Within DFT (r2SCAN), the CoPdSb2 (10-10) surface in P-3m1 (13.7 Å film) is found to have a work function φ of 4.73 eV.

Within vdW-DF-cx, a thin (100)-oriented layer of LaZnAs2 (about 8 Å thick (on the ordered crystal's own axes)) is found to have a work function φ of 3.94 eV.